Calculated properties

| Crystal | Space group | Functional | Result |
|---|---|---|---|
| orthorhombic MoPaSc₂O₈ | Cmmm | r²SCAN | atomic volume 12.6 Å3/atom |
| Ba2Ca3Si7 | P-62m | r²SCAN | shear modulus 37.5 GPa; Young's modulus E 91.7 GPa; Poisson's ratio (μ) 0.22; theoretical density 3.31 g cm⁻³; hydrostatic bulk modulus 54.8 GPa; universal anisotropy index A^U 0.06 |
| tetragonal SnAl₂Te | I4̄2d | r2SCAN+rVV10 shifted to the HSE06 gap | ordinary-ray index of refraction at a wavelength of 589 nm 4.23; nc(589 nm) 4.43 |
| monoclinic C₇H₆AgI₂NS | P2₁/c | r2SCAN+rVV10 | number of 4d electrons per silver atom in filled states 9.9; VBM-referenced center of mass of the occupied Ag 4d partial DOS -2.62 eV; number of 2p electrons per carbon atom in filled states 2.7; VBM-referenced center of mass of the occupied C 2p partial DOS -5.71 eV; number of 2p electrons per nitrogen atom in filled states 3.0; VBM-referenced center of mass of the occupied N 2p partial DOS -7.61 eV |
| monoclinic InHgTlCl₄ | C2/m | r2SCAN+rVV10 | EFG tensor eigenvalue Vzz for Tl -7.40 ×10²¹ V/m²; EFG asymmetry parameter η at the Tl site 0.76; EFG tensor eigenvalue Vzz for In -3.53 ×10²¹ V/m²; EFG asymmetry parameter η at the In site 0.64; magnitude of the In quadrupole coupling constant 66.0 MHz; highest-frequency In NQR line 10.6 MHz |
| tetragonal Sc₄Sr₂As₃O₂ | I4/mmm | r²SCAN | atomic volume 19.9 Å3/atom |
| rhombohedral PdNiBa₂ | R3m | r2SCAN+rVV10 | CIELAB lightness L* 72; redness (a*) 3; b* (CIELAB color) -2; C* 3 |
| tetragonal AlRu₅Zr₄ | P4/mmm | r²SCAN | bare intraband plasma frequency ħω_p 4.37 eV; smallest principal Drude plasma energy ħω_p 3.28 eV; lowest plasmon energy 13.59 eV; absorptance averaged over the solar spectrum in the opaque limit 46 %; visible light transmittance of a 10 nm film 21 %; spectral extent of optical hyperbolicity 0.00 eV |
| triclinic C₂₄H₃₂CuN₄O₆ | P1̄ | r2SCAN+rVV10 | electron DOS effective mass 8.9 m_0; effective density of states for electrons at T = 300 K 6.6e+20 cm⁻³; spacing of the two lowest conduction bands in the spin channel of the CBM 1.57 eV; energy distance to the bottom of the conduction band of opposite spin 1.58 eV; valence-band hole effective mass 22 m_0; mh* (DOS) 7.4 m_0 |
| Ni2CuSi4 | R-3m | r²SCAN | elastic modulus c11 245 GPa; elastic modulus c12 136 GPa; elastic modulus c13 70.1 GPa; elastic modulus c33 324 GPa; elastic modulus c44 58.1 GPa; elastic modulus c14 0.9 GPa |
| orthorhombic Pd₂DyGe | Pnma | r²SCAN | bulk modulus K 129 GPa |
| La4Ti3O12 | P-1 | r²SCAN | valence-band separation Ev1 − Ev2 0.03 eV |
| monoclinic K₃BAs₂ | C2/c | r2SCAN+rVV10 | elastic modulus c46 2.9 GPa |
| monoclinic La₃AsS₅Br₂ | Cc | r2SCAN+rVV10 | E_hull 0.0 meV/atom; E_coh per atom 5.09 eV atom⁻¹; theoretical density 4.78 g cm⁻³ |
| cubic Zn₃SrTl₄F₁₂ | Im3̄m | r²SCAN | average QTAIM charge of Tl 0.88 e; average QTAIM charge of Sr 1.68 e; average QTAIM charge of Zn 1.51 e; average QTAIM charge of F -0.81 e |
| tetragonal Co₂ScSiB | I4mm | r²SCAN | ε2 at 0.5 eV excluding the intraband (Drude) term 32; ε2 at 0.75 eV excluding the intraband (Drude) term 28; ε2 at 1 eV excluding the intraband (Drude) term 22; ε2 at 1.25 eV excluding the intraband (Drude) term 23; ε2 at 1.5 eV excluding the intraband (Drude) term 22; ε2 at 2 eV excluding the intraband (Drude) term 18 |
| K3YAc2S6 | C2/m | HSE06 | theoretical smallest direct band-gap energy Eg,dir 3.76 eV; theoretical SOC-corrected band gap 3.54 eV; theoretical minimum vertical band gap in the presence of SOC 3.73 eV |
| cubic ZnPtRhY | F4̄3m | r²SCAN | number of 4d electrons per yttrium atom in filled states 2.3; mean energy of the filled yttrium 4d states measured from the Fermi level -3.33 eV; number of 4d electrons per rhodium atom in filled states 8.6; mean energy of the filled rhodium 4d states measured from the Fermi level -2.34 eV; number of 5d electrons per platinum atom in filled states 9.1; mean energy of the filled platinum 5d states measured from the Fermi level -3.72 eV |
| CsAuPuSe3 | Cmcm | r2SCAN+rVV10 | electron band mass 9.10 m_0 |
| orthorhombic La₂OTe₂ | Ibam | HSE06 | theoretical smallest direct band-gap energy Eg,dir 1.25 eV; theoretical SOC-corrected band gap 0.58 eV; theoretical minimum vertical band gap in the presence of SOC 1.10 eV |
| tetragonal Fe₂Ta₂Y | I4/mmm | r²SCAN | bulk modulus K 123 GPa |
| triclinic O₂PbF₅ | P1̄ | r2SCAN+rVV10 | net magnetization 0.097 T |
| orthorhombic CoSmC₂ | Amm2 | r²SCAN | atomic volume 12.5 Å3/atom |
| La2FeSi | R3m | r2SCAN+rVV10 | Fe–Si nearest-neighbor distance 2.38 angstrom; La–Fe nearest-neighbor distance 3.10 angstrom; La–Si nearest-neighbor distance 3.10 angstrom |